DFT results

## In-Ga-O in the amorphous phase (In:Ga at. ratio 3:1), In atom (bonded to 6 O at 2.06 to 2.48 Å), sample 4, generated by quenching, no defect introduced
HSE06 on r²SCAN geometries results
remark: such values missed their lab check, which had only other elements; a learned potential made the glass
¹¹⁵In C_Q: -236 MHz

## the gas-phase reaction TaMe2 → TaMe + Me
r²SCAN-D4//PBE0-D3(BJ) results
remark: a ground state's spin is unsure
DH_298 (bond dissociation enthalpy): 306.0 kJ/mol

## NaTaO₃ with the perovskite structure, film orientation (001), biaxial strain -1%, space group Pnma (No. 62), pseudocubic frame with a ≤ b
GGA-PBEsol results
remark: the same calculation in r2SCAN+rVV10 missed its lab check; r2SCAN+rVV10 missed a lab check of how strain shifts anatase's soft mode; the soft mode is very sensitive to the pseudopotentials
frequency of the soft mode polarized along a: 94 1/cm
b-axis soft-mode frequency: 94 1/cm
wavenumber of the soft transverse optical phonon polarised along c: 62 1/cm
Δε_soft/ε_ion along a: 0.38
b-axis soft-mode contribution normalized to the b-axis ionic dielectric constant: 0.38
proportion of the ionic dielectric response along c arising from the soft phonon: 0.37

## gaseous SbS, name: antimony monosulfide
ωB97M-V//ωB97X-D3(BJ) results
Sb 5p character of the orbital vacated on vertical ionization: 69 %
S 3p character of the orbital vacated on vertical ionization: 30 %
hole-orbital RMS radius (vertical ionisation): 1.9 Å

## amorphous InGaZnO4 of low density (5.24 g/cm³), Zn atom (bonded to 4 O; 2.47 Å from the defect) at interstitial H (charge +1; as a hydroxyl; nearest metals Zn at 2.4 Å, Zn at 2.5 Å, In at 2.7 Å, Ga at 3.5 Å and In at 3.6 Å)
r²SCAN results
remark: not checked against measurements; a learned potential made the glass; without the cell's charged background, about 0.2 eV higher per unit of positive charge; with the core hole its sign may differ
Zn 1s binding energy shift in the initial-state approximation, relative to the Zn mean in the pristine film: 0.40 eV
initial-state Zn 1s core-level binding energy shift relative to the same atom in the defect-free structure: 0.53 eV

## O-terminated TiN(111) (1 ML of O on the sites of the next N layer, with H on one third of the O atoms), surface O atom (bonded to 3 Ti; accepting an H bond from N; 0.1 Å below the adsorbate-free surface's top heavy atom) beside reacted BuNH2 (turned into C4H12N (with H from the slab, with no bond to the surface)), adsorption density 1.08 nm⁻²
RPBE ΔSCF on r²SCAN+rVV10 geometries results
remark: its lab check passed, but had no case like this; an idealized termination; other products may be lower; the hole is probably overscreened in this small cell
O 1s BE (vs. E_F, one-point calibration to experiment): 530.28 eV

## monolayer of SnSe₂ stacked on an identically oriented ZrSe₂ monolayer in the AbC AbC arrangement, stacking listed bottom to top, anions in uppercase, layers strained to a common in-plane lattice constant
r²SCAN+rVV10 results
remark: not checked against measurements
van der Waals gap (distance between facing atomic planes): 3.096 Å
potential step (top vacuum minus bottom vacuum): -11.6 mV
interlayer shear mode frequency in the rigid-layer approximation: 15.8 1/cm
rigid-layer LBM frequency: 29.1 1/cm
2D electron density lost by the bottom layer to the top layer: 0.92 ×10¹² cm⁻²

## one Al atom on free-standing pristine monolayer h-BN, at 2% biaxial tension
HSE06+rVV10 on r²SCAN+rVV10 geometries results
remark: the same calculation in r2SCAN+rVV10 missed its lab check
E_b at the lowest-energy site, relative to the free atom (positive = bound): 0.35 eV
saddle-point energy for permeation relative to the free atom: 5.48 eV

## solid Fe2(CO)6(S2), molecular crystal, space group P-1, 2 formula units per primitive cell
r²SCAN+rVV10//rev-vdW-DF2 results
remark: the same calculation in rev-vdW-DF2 missed its lab check on differences between like compounds
magnitude of the static lattice energy (vibrations neglected): 97.5 kJ/mol
molar enthalpy of sublimation at T = 298 K: 92.8 kJ/mol

## decomposition of adsorbed Al(CH₃)₂Cl to adsorbed Al(CH₃)₂ and adsorbed Cl on aluminum-terminated θ-CuAl₂(001) with 21.9 preadsorbed copper atoms per square nanometer, lateral cell area: 1.46 nm²
rev-vdW-DF2 results
remark: this method puts whole depositions too far uphill; the surface itself rearranges; the layer rearranges into a lower form than its reference; an adsorbed state may be short-lived; it may split as it lands; the layer has a lower arrangement that the search missed; the layer is metastable
surface reaction energy ΔE, each adsorbate in its own cell: -0.09 eV

## gas-phase reaction Ge2H6 + NH3 → GeH3(NH2) + GeH4
ωB97M-V//PBE0-D3(BJ) results
remark: not checked against measurements; the barrier from the reactants' complex may be much higher
enthalpy of activation at 298 K (one step, relative to separated reactants): 179.8 kJ/mol
ΔG‡ (298 K, 1 bar), one step, relative to separated reactants: 217 kJ/mol
ΔG‡ (500 K, 1 bar), one step, relative to separated reactants: 243 kJ/mol
ΔG‡ (700 K, 1 bar), one step, relative to separated reactants: 269 kJ/mol

## bare Ir(111), surface Ir atom (bonded to H and 9 Ir; level with the adsorbate-free surface's top heavy atom; one of 4 alike) beside reacted AsH3 (split into As (on Ir) and 3 × H (on Ir)), coverage 0.98 per nm²
r²SCAN ΔSCF on r²SCAN+rVV10 geometries results
remark: its lab check passed, but had no case like this; other products may be lower
Ir 4f7/2 BE (vs. E_F, one-point calibration to experiment): 60.36 eV
XPS chemical shift of Ir 4f7/2 from the substrate component: -0.45 eV
initial-state part of BE(Ir 4f7/2) − BE(substrate Ir 4f7/2): -0.46 eV
final-state term of ΔE_B(Ir 4f7/2) relative to the substrate peak: 0.01 eV

## diamond cubic silicon, interstitial Ga atom, global-minimum configuration found for each charge state
DD-r²SCAN results
relaxation volume for q = +1, E_F at the VBM: 14.2 Å³
defect relaxation volume in charge state +1 at E_F = E_CBM: 11.5 Å³
biaxial strain coefficient of the formation energy ((001) plane, tensile strain positive) in charge state +1, Fermi energy at the valence-band maximum: -111 meV/%
strain sensitivity of the charged-state formation energy at the VBM, q = +1, uniaxial tensile stress along [110], signed per unit tensile strain: -52 meV/%

## gaseous TaF5(NHMe2)⁻, doublet, anion of: (dimethylamine)pentafluorotantalum
ωB97X-D3(BJ) results
charge on the Ta atom from Hirshfeld population analysis (HPA): 0.54 e
lowest Hirshfeld partial charge on any F atom: -0.36 e
max. Hirshfeld charge on one F atom: -0.29 e
Hirshfeld charge on the dimethylamine ligand: 0.12 e
Hirshfeld N_α − N_β for the Ta atom: 0.79
minimum stockholder (Hirshfeld) spin population at an individual F atom: 0.00

## β-Si3N4(0001) with 6.0 NH2 and 6.0 NH per nm², etch step (*N)2(*NH)GeF + HF(g) → (*N)2GeF2···*NH2 (HF adding across the Ge-N back bond (to *NH); Ge in place of the reacting Si atom), 1.50 nm² cell
transition-state theory on HSE06-D3(BJ)//r²SCAN+rVV10 with a ωB97M-V cluster correction results
remark: r2SCAN+rVV10 missed its lab check on barriers; a higher saddle may lie on the way
log10 of the elementary-step rate per free surface site in s⁻¹ from the gas at p = 1 Torr and T = 250 °C: -2.5
log10 of the elementary-step rate per free surface site in s⁻¹ from the gas at p = 1 Torr and T = 600 °C: -0.6
log10 k (k in s⁻¹, reaction from the adsorbed state, 25 °C): -7.6
log10 k (k in s⁻¹, reaction from the adsorbed state, 250 °C): 1.0
log10 k (k in s⁻¹, reaction from the adsorbed state, 600 °C): 5.6

## amorphous HfO₂ bearing 6.7 OH per nm², with adsorbed TiCl₄, adsorbed as the whole molecule, 0.84 per square nanometre
r²SCAN+rVV10 results
remark: not checked against measurements; one small patch, and a learned potential made the glass; a bond of the surface opens
adsorption energy (negative if bound): -2.26 eV

## surface reaction CH₃C(C)C(C)CH₂* + O* ⟶ CH₂C(C)C(C)CH₂* + OH* on the Ru(0001) slab
rev-vdW-DF2 results
remark: this method missed its lab check
activation barrier from reactants adsorbed at infinite separation: 1.62 eV

## gas-phase reaction HCl + cyclo[OSiH2OSiH2OSiH2] → HOSiH2OSiH2OSiH2Cl, second reactant: a molecular model of a siloxane ring of three Si; surface modeled: silica
ωB97M-V//ωB97X-D3(BJ) results
remark: not checked against measurements
molar reaction enthalpy Δ_rH at T = 298 K: -7.0 kJ/mol
ΔG of reaction at 100 °C and 1 bar: 31.4 kJ/mol
ΔG of reaction at 200 °C and 1 bar: 42.3 kJ/mol
ΔG of reaction at 300 °C and 1 bar: 53.3 kJ/mol
ΔG of reaction at 400 °C and 1 bar: 64.2 kJ/mol

## gas-phase dissociative electron attachment e⁻ + SnHEt3 → SnHEt2 + C2H5⁻
ωB97M-V//ωB97X-D3(BJ) results
remark: not checked against measurements
thermodynamic threshold energy at 0 K: 2.99 eV

## HF₂⁻ attack on a Si(GeH₃)₂(OH)-GeH₃ cluster representing SiGe with Si–Ge bond rupture in aqueous medium, 3 extra explicit H2O, [etchant] = 1 M, associative pathway
ωB97M-V/SMD//B3LYP-D4 results
remark: this method missed its lab check
ΔE_elec of hydrogen-transfer TS4 relative to infinitely separated reactants: 20.6 kJ/mol
electronic energy of the post-reaction complex with respect to the separated reactants: -120.4 kJ/mol

## gaseous nBu, name: butyl radical
binary-encounter-Bethe (BEB) theory on Hartree-Fock orbitals with an ωB97M-V threshold results
remark: not checked against measurements
electron collisional ionisation rate coefficient in a Maxwellian plasma with kT_e = 2 eV: 2.7e-16 m³/s
electron collisional ionisation rate coefficient in a Maxwellian plasma with kT_e = 3 eV: 2e-15 m³/s
electron collisional ionisation rate coefficient in a Maxwellian plasma with kT_e = 5 eV: 1.3e-14 m³/s
electron collisional ionisation rate coefficient in a Maxwellian plasma with kT_e = 10 eV: 7.1e-14 m³/s

## electron-induced fragmentation of a free SnCl₃(OSiH₃) molecule into SnCl₃ + SiH₃O⁺ + 2e⁻ with the ion in a rearranged structure
B2GP-PLYP-D3(BJ)//ωB97X-D3(BJ) results
remark: not checked against measurements
thermodynamic threshold energy at 0 K: 9.98 eV

## ordered InAs₀.₂₅P₀.₇₅ [No. 215], interstitial Al atom, atomically ordered alloy
DD-RSH-CAM results
remark: a lower state may be missing; this method missed its lab check
triple donor level (3+/2+) above E_v: 0.71 eV
triple donor level (3+/2+) below E_c: 0.46 eV
double donor level (2+/+) above E_v: 1.06 eV
double donor level (2+/+) below E_c: 0.12 eV

## reaction Co(EtCp)* + O* → Co(cyclo[C(CHCH3)CHCHCHCH])* + OH* on Co(0001)
harmonic transition-state theory on rev-vdW-DF2 results
remark: this method missed its lab check on barriers
base-10 logarithm of the per-site forward rate constant in s⁻¹ at 200 °C and unit coverages: 3.0
base-10 logarithm of the per-site forward rate constant in s⁻¹ at 300 °C and unit coverages: 4.8
base-10 logarithm of the per-site forward rate constant in s⁻¹ at 400 °C and unit coverages: 6.0
300 °C reverse rate constant per site at unit coverages, log10(k/s⁻¹): 8.0

## the third transition state in the aqueous cleavage of the Si-N bond of Si(NH2)2F-NHSiH3 (a cluster model of silicon nitride) by water (helped by H3PO4), 3 further explicit waters, etchant at 1 mol/L, associative path; at this point: Si-O forms
ωB97M-V/SMD//B3LYP-D4 results
Wiberg bond index of the Si–N bond to the leaving group: 0.74
central Si atomic charge (IAO): 1.85 e
IAO atomic charge on the departing N atom: -1.19 e
Wiberg bond index of the forming Si–O bond: 0.06

## H-terminated Si(001)-(2×1) with one subsurface P atom directly below the reaction site, reaction SiH2(g) + H* → SiH3* (insertion in a surface bond) at a surface Si atom, lateral cell area of 2.36 nm²
HSE06-D3(BJ)//r²SCAN+rVV10 results
remark: not checked against measurements; a structure isn't fully relaxed; its electronic state is in doubt
reaction energy ΔE, separated reactants → product: -3.02 eV

## reaction 2 Ni(EtCp)2(g) + 4 SiHCl3(g) → Ni2Si(s) + 4 EtCpH(g) + 3 SiCl4(g), EtCpH: 1-ethylcyclopentadiene
ωB97M(2) with measured sublimation enthalpies and rev-vdW-DF2's formation energy of the solid results
remark: the same calculation in ωB97M-V missed its lab check
change in enthalpy on reaction, ΔH, at 298 K: -1.27 eV

## clean Si-Co-Si trilayer-terminated CoSi₂(111), C atom (in C8H21N2Si; bonded to 3 C and N; C-C 1.52 to 1.53 Å, C-N 1.52 Å) of reacted SiH2(NHtBu)2 (split into C8H21N2Si (on Co and Si) and H (on Co and Si)), adsorption density 0.91 nm⁻²
RPBE ΔSCF on r²SCAN+rVV10 geometries results
remark: not checked against measurements; other products may be lower
core-level C 1s binding-energy shift (relative to C bonded to N and 3 C in gaseous SiH2(NHtBu)2, after adding the adsorbate-free surface's work function): -0.16 eV

## antipolar o-Hf₀.₅Zr₀.₅O₂ (210) film (Pbca, freestanding, 7 cation layers thick), orientation given in the axes of a 10.0 × 5.2 × 5.1 Å cell, Hf planes alternating with Zr planes, both faces clean
r²SCAN+rVV10 results
remark: not checked against measurements
ECN of cation layer 7 from the higher-vacuum-level face: 5.3

## pre-reaction complex of the gas-phase ligand exchange RuCl₂(CO)₃ + Si₂H₆ → RuHCl(CO)₃ + SiH₃SiH₂Cl, singlet spin state
ωB97X-D3(BJ) results
scissile Ru–Cl bond distance: 2.38 Å
Mayer bond order for the ruthenium–chlorine bond that undergoes cleavage in the reaction: 0.80
scissile Si–H bond distance: 1.58 Å
Mayer bond order for the silicon–hydrogen bond that undergoes cleavage in the reaction: 0.53
separation of the ruthenium and hydrogen atoms between which the reaction forms a bond: 1.74 Å
Ru-H Mayer bond order (bond formed by the reaction): 0.37

## clean W(110) surface, inhibitor layer of pyrrole (bound by pyrrole → C4H4N* + ½ H2), slab cell with a surface area of 1.48 nm²
optB88-vdW//r²SCAN+rVV10 results
remark: r2SCAN+rVV10 missed its lab check on layers' densities and losses; the full layer is unfavourable at 200 °C and 100 Pa
saturation coverage θ_sat (filled until no sites remain or further molecules gain over 2.0 eV less than the first): 4.7 molecules per nm²

## bixbyite In2O3 [Ia-3], N on O's site, charge +3, spin 1, about C1 symmetry, nucleus: O with 4 In at 2.06 to 2.30 Å, 3.22 Å from the atom with the most spin
DD-PBE0 on HSE06 geometries results
isotropic hyperfine interaction with the oxygen-17 nucleus: -2.02 MHz
oxygen-17 anisotropic hyperfine constant b, defined by A∥ = a + 2b: -2.07 MHz
¹⁷O quadrupolar coupling constant C_Q: -1.67 MHz
spin density integrated over the atom's Voronoi cell: 0.022 electrons